AgAu2Zr (Pmmn) by r2SCAN → main component Vzz of the EFG tensor at Zr 1.78 ×10²¹ V/m², ηQ(Zr) 0.32, magnitude of the Zr quadrupole coupling constant 7.58 MHz, highest ν_NQR(Zr) 2.23 MHz, main component Vzz of the EFG tensor at Ag 2.50 ×10²¹ V/m², ηQ(Ag) 0.36
InSr5Zn4 (P4/mmm) by r2SCAN → main component Vzz of the EFG tensor at In -7.12 ×10²¹ V/m², ηQ(In) 0.00, magnitude of the In quadrupole coupling constant 133 MHz, highest ν_NQR(In) 22.2 MHz
Br3Np (P6_3/m) by r2SCAN+U → main component Vzz of the EFG tensor at Br -10.4 ×10²¹ V/m², ηQ(Br) 0.51, magnitude of the Br quadrupole coupling constant 77.8 MHz, highest ν_NQR(Br) 40.6 MHz
As2O6Sr (C2/c) by r2SCAN → main component Vzz of the EFG tensor at Sr 4.63 ×10²¹ V/m², ηQ(Sr) 0.20, magnitude of the Sr quadrupole coupling constant 34.1 MHz, highest ν_NQR(Sr) 5.67 MHz
Ti2IrPd2PtAl2 (P-4m2) by r2SCAN → main component Vzz of the EFG tensor at Ti 0.80 ×10²¹ V/m², ηQ(Ti) 0.71, magnitude of the Ti quadrupole coupling constant 4.80 MHz, highest ν_NQR(Ti) 0.973 MHz, main component Vzz of the EFG tensor at Al 0.38 ×10²¹ V/m², ηQ(Al) 0.50
Ge4IrPd3Sc2 (P-4m2) by r2SCAN → main component Vzz of the EFG tensor at Sc 1.16 ×10²¹ V/m², ηQ(Sc) 0.06, magnitude of the Sc quadrupole coupling constant 6.17 MHz, highest ν_NQR(Sc) 1.32 MHz
GaNSc2V (P4/mmm) by r2SCAN → main component Vzz of the EFG tensor at Sc -7.43 ×10²¹ V/m², ηQ(Sc) 0.27, magnitude of the Sc quadrupole coupling constant 39.5 MHz, highest ν_NQR(Sc) 8.41 MHz, main component Vzz of the EFG tensor at V -11.4 ×10²¹ V/m², ηQ(V) 0.00
K2In2Se3 (C2/m) by r2SCAN+rVV10 → main component Vzz of the EFG tensor at In -11.7 ×10²¹ V/m², ηQ(In) 0.03, magnitude of the In quadrupole coupling constant 218 MHz, highest ν_NQR(In) 36.3 MHz
FGaO (Pmmn) by r2SCAN+rVV10 → main component Vzz of the EFG tensor at Ga -5.27 ×10²¹ V/m², ηQ(Ga) 0.90, magnitude of the Ga quadrupole coupling constant 21.8 MHz, highest ν_NQR(Ga) 12.3 MHz, main component Vzz of the EFG tensor at O 4.34 ×10²¹ V/m², ηQ(O) 0.16
CeCl6CsRb2 (P2_1/c) by r2SCAN+U → main component Vzz of the EFG tensor at Cs -5.48 ×10²¹ V/m², ηQ(Cs) 0.46, magnitude of the Cs quadrupole coupling constant 0.454 MHz, highest ν_NQR(Cs) 0.095 MHz, main component Vzz of the EFG tensor at Rb 2.81 ×10²¹ V/m², ηQ(Rb) 0.59
PbPd2Tm2 (P4/mbm) by r2SCAN → main component Vzz of the EFG tensor at Pd 10.9 ×10²¹ V/m², ηQ(Pd) 0.41, magnitude of the Pd quadrupole coupling constant 173 MHz, highest ν_NQR(Pd) 50.4 MHz, main component Vzz of the EFG tensor at Pb 19.9 ×10²¹ V/m², ηQ(Pb) 0.00
Al4BaO7 (Pnma) by r2SCAN → main component Vzz of the EFG tensor at Ba -15.2 ×10²¹ V/m², ηQ(Ba) 0.33, magnitude of the Ba quadrupole coupling constant 86.8 MHz, highest ν_NQR(Ba) 44.1 MHz
AgCa2Sn2 (C2/m) by r2SCAN → main component Vzz of the EFG tensor at Ag 6.06 ×10²¹ V/m², ηQ(Ag) 0.49
skutterudite IrP3 by r2SCAN → main component Vzz of the EFG tensor at P -6.31 ×10²¹ V/m², ηQ(P) 0.69
AgBaSr3 (P2_1/m) by r2SCAN → main component Vzz of the EFG tensor at Ba -2.83 ×10²¹ V/m², ηQ(Ba) 0.19, magnitude of the Ba quadrupole coupling constant 16.2 MHz, highest ν_NQR(Ba) 8.13 MHz, main component Vzz of the EFG tensor at Ag -5.19 ×10²¹ V/m², ηQ(Ag) 0.80
N6Ta2Y3 (I4/mmm) by r2SCAN → main component Vzz of the EFG tensor at Ta 39.9 ×10²¹ V/m², ηQ(Ta) 0.00, magnitude of the Ta quadrupole coupling constant 3062 MHz, highest ν_NQR(Ta) 656 MHz
NiO2Zn (R-3m) by r2SCAN+U → main component Vzz of the EFG tensor at Zn -0.111 ×10²¹ V/m², ηQ(Zn) 0.00, magnitude of the Zn quadrupole coupling constant 0.326 MHz, highest ν_NQR(Zn) 0.098 MHz, main component Vzz of the EFG tensor at Ni 0.072 ×10²¹ V/m², ηQ(Ni) 0.00
La2YAg2 (P4/mbm) by r2SCAN → main component Vzz of the EFG tensor at La -4.46 ×10²¹ V/m², ηQ(La) 0.12, magnitude of the La quadrupole coupling constant 22.2 MHz, highest ν_NQR(La) 4.76 MHz, main component Vzz of the EFG tensor at Y 0.83 ×10²¹ V/m², ηQ(Y) 0.00
MnNi3 (C2/m) by r2SCAN → main component Vzz of the EFG tensor at Mn -0.76 ×10²¹ V/m², ηQ(Mn) 0.38, magnitude of the Mn quadrupole coupling constant 6.05 MHz, highest ν_NQR(Mn) 1.77 MHz
Co5La2Zn12 (R-3m) by r2SCAN → main component Vzz of the EFG tensor at La -1.53 ×10²¹ V/m², ηQ(La) 0.00, magnitude of the La quadrupole coupling constant 7.62 MHz, highest ν_NQR(La) 1.63 MHz
Nb10Si6B (P-31m) by r2SCAN → main component Vzz of the EFG tensor at Si 3.74 ×10²¹ V/m², ηQ(Si) 0.76, main component Vzz of the EFG tensor at B -0.35 ×10²¹ V/m², ηQ(B) 0.00, magnitude of the B quadrupole coupling constant 0.342 MHz, highest ν_NQR(B) 0.171 MHz
Cu3Ni2Y (P6/mmm) by r2SCAN → main component Vzz of the EFG tensor at Cu 4.59 ×10²¹ V/m², ηQ(Cu) 0.76, magnitude of the Cu quadrupole coupling constant 24.4 MHz, highest ν_NQR(Cu) 13.3 MHz
MoN2Sc (R-3m) by r2SCAN → main component Vzz of the EFG tensor at Sc 0.53 ×10²¹ V/m², ηQ(Sc) 0.26, magnitude of the Sc quadrupole coupling constant 2.80 MHz, highest ν_NQR(Sc) 0.595 MHz, main component Vzz of the EFG tensor at Mo -3.69 ×10²¹ V/m², ηQ(Mo) 0.25
Sr5CaAg2 (Immm) by r2SCAN → main component Vzz of the EFG tensor at Ca -0.98 ×10²¹ V/m², ηQ(Ca) 0.87, magnitude of the Ca quadrupole coupling constant 0.969 MHz, highest ν_NQR(Ca) 0.191 MHz, main component Vzz of the EFG tensor at Ag -2.76 ×10²¹ V/m², ηQ(Ag) 0.46